Formula	Theory	Remark	Rate per path of exchange with a surface atom (25 °C) [s⁻¹]	Rate per path of exchange with a surface atom (100 °C) [s⁻¹]	Rate per path of exchange with a surface atom (250 °C) [s⁻¹]	Rate per path of exchange with a surface atom (400 °C) [s⁻¹]
Cu adatom on Cu(110)	transition-state theory on r2SCAN+rVV10	this method missed its lab check on barriers; the prefactor is assumed, and may be tenfold off	1e+06	2e+07	5.7e+08	3.7e+09